Computed values

At the r2SCAN+rVV10 level, Sb$_{2}$Te (0001) [P-3m1] covered by NbGa$_{3}$ (112) [I4/mmm] shows a work of separation of 1.09 J m-2, a minimum atom–atom distance between film and substrate of 2.79 Å and a Φ(film) − Φ(substrate) of 0.05 eV.

According to r2SCAN+rVV10, ZrIr$_{3}$ (110) [Pm-3m] covered by NiAl (110) [Pm-3m] has a work of separation of 4.66 J m-2, a minimum atom–atom distance between film and substrate of 2.55 Å and a Φ(film) − Φ(substrate) of 0.07 eV.

According to r2SCAN+rVV10, Ca$_{2}$SiO$_{4}$ (100) [Pnma] covered by GaSb (110) [F-43m] has a work of separation of 0.40 J m-2, a minimum atom–atom distance between film and substrate of 1.95 Å and a potential step due to the interface dipole of 1.56 eV.

At the r2SCAN+rVV10 level, MgPdF$_{6}$ (21-3-2) [R-3] covered by BaNiF$_{6}$ (11-20) [R-3m] shows a work of separation of 0.59 J m-2, a minimum atom–atom distance between film and substrate of 2.04 Å and a potential step due to the interface dipole of -1.37 eV.